Computed values

When the aqueous cleavage of the Si-O bond of Si(OH)3-OSi(OH)3 (a cluster model of SiO2) by water (1 further explicit water, in pure water, associative path) is calculated with PBE0-D3(BJ)/SMD//B3LYP-D4 (remark: this method missed its lab check; the change with temperature is unreliable), the decadic logarithm of the Eyring–Polanyi rate per bond in s⁻¹ at 80 °C in neat water is -4.1 and the decadic logarithm of the Eyring–Polanyi rate per bond in s⁻¹ at 160 °C in neat water is -2.7.
We ran r²SCAN-D4/SMD//B3LYP-D4 on the oxidative reaction of CH3C(O)OOH with the Si–Si linkage of the silicon model cluster SiH$_2$(OH)–Si(SiH$_3$)$_3$ in aqueous medium (3 more waters included explicitly, 1 mol dm⁻³ etchant, oxidation proceeds stepwise) (remark: this method missed its lab check; the change with temperature is unreliable) and found that its lg(k/s⁻¹) per bond from Eyring theory at 80 °C and c(etchant) = 1 mol/L is 3.3.
When the aqueous cleavage of the Si-O bond of Si(CH3)3-OSi(OH)3 (a cluster model of a silylated oxide or low-k film) by water (helped by H3PO4) (explicit solvation by 3 extra waters, 1 molar etchant, direct channel, not via an adduct) is calculated with LC-ωPBE-D3(BJ)/SMD//B3LYP-D4 (remark: this method missed its lab check; the change with temperature is unreliable), the lg(k/s⁻¹) per bond from Eyring theory at 80 °C and c(etchant) = 1 mol/L is -3.3 and the lg(k/s⁻¹) per bond from Eyring theory at 160 °C and c(etchant) = 1 mol/L is -2.3.
When the aqueous cleavage of the Hf-N bond of Hf(NH2)3-NHHf(NH2)3 (a cluster model of a nitrogen-rich nitride of Hf) by HF2⁻ (3 further explicit waters, etchant at 1 mol/L, a path on which the metal first binds the new group) is calculated with PBE0-D3(BJ)/SMD//B3LYP-D4 (remark: this method missed its lab check; the change with temperature is unreliable; the metal has fewer neighbors than in many solids, so may react far more easily than its film; the metal may hold too few waters; ωB97M-V's barriers on metals are below measured ones; forms with a further bridge, which can be much lower, were left out), the lg(k/s⁻¹) per bond from Eyring theory at 80 °C and c(etchant) = 1 mol/L is 5.6.
When Si-O bond breaking by HF(aq) plus H$_3$O⁺(aq) in SiO$_2$ modeled as a Si(OSiH$_3$)$_2$Cl-OSiH$_3$ cluster (microsolvated by 3 additional H2O, c(preassociated etchant) = 1 mol/L, associative path) is calculated with LC-ωPBE-D3(BJ)/SMD//B3LYP-D4 (remark: this method missed its lab check; the change with temperature is unreliable), the log10 of the per-bond transition state theory rate in s⁻¹ at 80 °C with 1 M preformed etchant complex is 0.0.
We ran LC-ωPBE-D3(BJ)/SMD//B3LYP-D4 on the aqueous cleavage of the Zn-O bond of Zn(OH)(H2O)2-OZn(OH)(H2O)2 (a cluster model of an oxide of In, Ga, Zn or Sn, such as IGZO or ITO) by water (helped by NH3) (hydrolysis reaction, 3 additional explicit waters, etchant concentration 1 mol/L) (remark: this method missed its lab check; the change with temperature is unreliable; the metal has fewer neighbors than in many solids, so may react far more easily than its film; the metal may hold too few waters; ωB97M-V's barriers on metals are below measured ones; forms with a further bridge, which can be much lower, were left out) and found that its lg(k/s⁻¹) per bond from Eyring theory at 80 °C and c(etchant) = 1 mol/L is 2.5.
We ran ωB97M-V/C-PCM//B3LYP-D4 on low-k OSG Si-O scission by 2 HF (aqueous, cluster model Si(CH$_3$)(OH)$_2$-OSiH$_3$) (microsolvated by 3 additional H2O, c(preassociated etchant) = 1 mol/L, associative path) (remark: this method missed its lab check; the change with temperature is unreliable) and found that its log10 of the per-bond transition state theory rate in s⁻¹ at 80 °C with 1 M preformed etchant complex is -0.2.
We ran LC-ωPBE-D3(BJ)/SMD//B3LYP-D4 on the aqueous oxidation of the Si-H bond of SiH(SiH3)2-H (a cluster model of silicon) by H2O2 with HCl (one-step oxidation mechanism, with 3 additional explicit waters, etchant as a preformed complex at 1 M) (remark: this method missed its lab check; the change with temperature is unreliable) and found that its log10 of the per-bond transition state theory rate in s⁻¹ at 80 °C with 1 M preformed etchant complex is -12.3.
We ran DLPNO-CCSD(T)/CBS//B3LYP-D4 plus ωB97M-V/SMD solvation on the aqueous cleavage of the Si-Si bond of SiH3-SiH3 (a cluster model of silicon) by water (helped by NH3) (3 further explicit waters, etchant at 1 mol/L, associative path) (remark: this method missed its lab check; the change with temperature is unreliable) and found that its lg(k/s⁻¹) per bond from Eyring theory at 80 °C and c(etchant) = 1 mol/L is -2.2.
When the aqueous oxidation of the Si-Si bond of Si(OH)-Si under the dimer of a nine-atom cage cut from Si(100) and capped with H (a cluster model of silicon) by H2O2 (3 further explicit waters, etchant at 1 mol/L, multistep oxidation) is calculated with PBE0-D3(BJ)/SMD//B3LYP-D4 (remark: this method missed its lab check; the change with temperature is unreliable), the lg(k/s⁻¹) per bond from Eyring theory at 80 °C and c(etchant) = 1 mol/L is -0.4.
When the aqueous cleavage of the Y-O bond of YF2(H2O)-OY(OH)2(H2O) (a cluster model of Y2O3) by H2O2 (keeping its O-O bond) (3 further explicit waters, etchant at 1 mol/L, a path on which the metal first binds the new group) is calculated with r²SCAN-D4/SMD//B3LYP-D4 (remark: this method missed its lab check; the change with temperature is unreliable; the metal has fewer neighbors than in many solids, so may react far more easily than its film; the metal may hold too few waters; ωB97M-V's barriers on metals are below measured ones; forms with a further bridge, which can be much lower, were left out), the lg(k/s⁻¹) per bond from Eyring theory at 80 °C and c(etchant) = 1 mol/L is 7.6.
We ran PBE0-D3(BJ)/SMD//B3LYP-D4 on the aqueous cleavage of the Si-N bond of Si(NH2)2F-NHSiH3 (a cluster model of silicon nitride) by water (helped by HF) (3 further explicit waters, etchant at 1 mol/L, associative path) (remark: this method missed its lab check; the change with temperature is unreliable; ωB97M-V's Si-N barriers are far below those from measured etch rates) and found that its lg(k/s⁻¹) per bond from Eyring theory at 80 °C and c(etchant) = 1 mol/L is 6.5.
We ran LC-ωPBE-D3(BJ)/SMD//B3LYP-D4 on In–P bond cleavage in In(OH)$_2$(H$_2$O)-PH$_2$ (a cluster model of InP) by OH⁻ in aqueous solution (hydrolysis reaction, 3 additional explicit waters, etchant concentration 1 mol/L) (remark: this method missed its lab check; the change with temperature is unreliable; the metal has fewer neighbors than in many solids, so may react far more easily than its film; the metal may hold too few waters; ωB97M-V's barriers on metals are below measured ones) and found that its lg(k/s⁻¹) per bond from Eyring theory at 80 °C and c(etchant) = 1 mol/L is -4.2.
We ran ωB97M-V/C-PCM//B3LYP-D4 on the aqueous cleavage of the Y-O bond of Y(OH)F(H2O)-OY(OH)2(H2O) (a cluster model of Y2O3) by H2O2 (keeping its O-O bond) (3 further explicit waters, etchant at 1 mol/L, a path on which the metal first binds the new group) (remark: this method missed its lab check; the change with temperature is unreliable; the metal has fewer neighbors than in many solids, so may react far more easily than its film; the metal may hold too few waters; ωB97M-V's barriers on metals are below measured ones; forms with a further bridge, which can be much lower, were left out) and found that its lg(k/s⁻¹) per bond from Eyring theory at 80 °C and c(etchant) = 1 mol/L is 1.5.
When Ge–O bond breaking mediated by two HF in the GeO$_2$ model compound Ge(OH)$_3$-OGe(OH)$_3$ in water (microsolvated by 3 additional H2O, c(preassociated etchant) = 1 mol/L, associative path) is calculated with PBE0-D3(BJ)/SMD//B3LYP-D4 (remark: this method missed its lab check; the change with temperature is unreliable), the log10 of the per-bond transition state theory rate in s⁻¹ at 80 °C with 1 M preformed etchant complex is 5.7.
When the aqueous cleavage of the Sn-O bond of Sn(OH)3-OZn(OH)(H2O)2 (a cluster model of an oxide of In, Ga, Zn or Sn, such as IGZO or ITO) by H3PO4 (3 further explicit waters, etchant at 1 mol/L, a path on which the metal first binds the new group) is calculated with ωB97M-V/C-PCM//B3LYP-D4 (remark: this method missed its lab check; the change with temperature is unreliable; the metal has fewer neighbors than in many solids, so may react far more easily than its film; the metal may hold too few waters; ωB97M-V's barriers on metals are below measured ones; forms with a further bridge, which can be much lower, were left out), the lg(k/s⁻¹) per bond from Eyring theory at 80 °C and c(etchant) = 1 mol/L is 0.5 and the lg(k/s⁻¹) per bond from Eyring theory at 160 °C and c(etchant) = 1 mol/L is 2.5.